DFT results

Pd4Au3 (space group Immm), (010) surface, 5.9 Å film by PBEsol => work function 5.29 eV
Ti₂NbSiC₄ (space group P3m1), (11-20)-oriented surface, 4.9 Å film by r²SCAN+SOC => work function 3.85 eV